Simulation summary

r2SCAN+rVV10 gives C14H18N6 (P-1) an average QTAIM atomic volume of C of 7.2 Å3, an average QTAIM atomic volume of H of 6.5 Å3 and an average QTAIM atomic volume of N of 14.0 Å3.
r2SCAN+U predicts that LiZnFeF6 (#150) has an average QTAIM atomic volume of Li of 2.8 Å3, an average QTAIM atomic volume of Zn of 8.6 Å3, an average QTAIM atomic volume of Fe of 7.2 Å3 and an average QTAIM atomic volume of F of 12.9 Å3.
r²SCAN predicts that CaYRu2Si4 (#6) has an average QTAIM atomic volume of Ca of 13.2 Å3, an average QTAIM atomic volume of Y of 15.8 Å3, an average QTAIM atomic volume of Ru of 21.3 Å3 and an average QTAIM atomic volume of Si of 17.8 Å3.
r2SCAN+rVV10 gives Cs2NaBiBr6 (P21/c) an average QTAIM atomic volume of Cs of 40.6 Å3, an average QTAIM atomic volume of Na of 9.2 Å3, an average QTAIM atomic volume of Bi of 21.3 Å3 and an average QTAIM atomic volume of Br of 41.8 Å3.
r²SCAN predicts that BaIr2Sn2 (#129) has an average QTAIM atomic volume of Ba of 24.4 Å3, an average QTAIM atomic volume of Ir of 25.9 Å3 and an average QTAIM atomic volume of Sn of 20.0 Å3.
r²SCAN gives MoSb2O6 (#2) an average QTAIM atomic volume of Mo of 8.9 Å3, an average QTAIM atomic volume of Sb of 19.1 Å3 and an average QTAIM atomic volume of O of 13.7 Å3.
r2SCAN+rVV10 predicts that Sr3SbN (#194) has an average QTAIM atomic volume of Sr of 21.0 Å3, an average QTAIM atomic volume of Sb of 59.8 Å3 and an average QTAIM atomic volume of N of 18.2 Å3.
r²SCAN gives SmPdCd (P-62m) an average QTAIM atomic volume of Sm of 19.6 Å3, an average QTAIM atomic volume of Pd of 24.6 Å3 and an average QTAIM atomic volume of Cd of 22.6 Å3.
r²SCAN gives TiPt8Zn2 (#12) an average QTAIM atomic volume of Ti of 8.7 Å3, an average QTAIM atomic volume of Pt of 16.9 Å3 and an average QTAIM atomic volume of Zn of 10.2 Å3.
r²SCAN predicts that Sc(O2)(PO4) (#14) has an average QTAIM atomic volume of Sc of 10.1 Å3, an average QTAIM atomic volume of P of 2.8 Å3 and an average QTAIM atomic volume of O of 17.3 Å3.
r2SCAN+rVV10 predicts that mercury(II) selenide (#136) has an average QTAIM atomic volume of Hg of 28.5 Å3 and an average QTAIM atomic volume of Se of 32.3 Å3.
r²SCAN predicts that HfPt4Zn2In (#123) has an average QTAIM atomic volume of Hf of 11.9 Å3, an average QTAIM atomic volume of Pt of 20.2 Å3, an average QTAIM atomic volume of Zn of 11.3 Å3 and an average QTAIM atomic volume of In of 13.7 Å3.
r²SCAN gives LiCa2Ge3 (#58) an average QTAIM atomic volume of Li of 3.9 Å3, an average QTAIM atomic volume of Ca of 14.9 Å3 and an average QTAIM atomic volume of Ge of 33.4 Å3.
r2SCAN+rVV10 predicts that Na4PbGe2Te6 (C2) has an average QTAIM atomic volume of Na of 10.4 Å3, an average QTAIM atomic volume of Pb of 28.3 Å3, an average QTAIM atomic volume of Ge of 19.6 Å3 and an average QTAIM atomic volume of Te of 49.2 Å3.
r²SCAN gives Ca8IrSn2 (C2/m) an average QTAIM atomic volume of Ca of 18.0 Å3, an average QTAIM atomic volume of Ir of 67.7 Å3 and an average QTAIM atomic volume of Sn of 62.0 Å3.
r²SCAN predicts that TlVO2F2 (#11) has an average QTAIM atomic volume of Tl of 27.9 Å3, an average QTAIM atomic volume of V of 6.5 Å3, an average QTAIM atomic volume of O of 15.2 Å3 and an average QTAIM atomic volume of F of 14.1 Å3.
r2SCAN+rVV10 gives Ca2AsP (#187) an average QTAIM atomic volume of Ca of 14.4 Å3, an average QTAIM atomic volume of As of 36.8 Å3 and an average QTAIM atomic volume of P of 34.1 Å3.
r2SCAN+U predicts that Li3Nb2VO6 (#12) has an average QTAIM atomic volume of Li of 3.0 Å3, an average QTAIM atomic volume of Nb of 10.9 Å3, an average QTAIM atomic volume of V of 7.8 Å3 and an average QTAIM atomic volume of O of 12.6 Å3.
r2SCAN+rVV10 gives BaB2Se4 (#66) an average QTAIM atomic volume of Ba of 27.8 Å3, an average QTAIM atomic volume of B of 6.8 Å3 and an average QTAIM atomic volume of Se of 31.8 Å3.
r2SCAN+rVV10 predicts that KMgBi (#129) has an average QTAIM atomic volume of K of 24.6 Å3, an average QTAIM atomic volume of Mg of 8.5 Å3 and an average QTAIM atomic volume of Bi of 66.0 Å3.
r²SCAN gives NaMoSbO5 (P21/c) an average QTAIM atomic volume of Na of 8.8 Å3, an average QTAIM atomic volume of Mo of 11.1 Å3, an average QTAIM atomic volume of Sb of 21.5 Å3 and an average QTAIM atomic volume of O of 17.4 Å3.
r²SCAN predicts that Nb6V2W (#2) has an average QTAIM atomic volume of Nb of 17.3 Å3, an average QTAIM atomic volume of V of 14.2 Å3 and an average QTAIM atomic volume of W of 20.1 Å3.
r²SCAN gives Y2P4O13 (#20) an average QTAIM atomic volume of Y of 12.4 Å3, an average QTAIM atomic volume of P of 2.8 Å3 and an average QTAIM atomic volume of O of 17.0 Å3.
r²SCAN predicts that CaCuZnAl (#160) has an average QTAIM atomic volume of Ca of 15.5 Å3, an average QTAIM atomic volume of Cu of 24.7 Å3, an average QTAIM atomic volume of Zn of 24.7 Å3 and an average QTAIM atomic volume of Al of 15.3 Å3.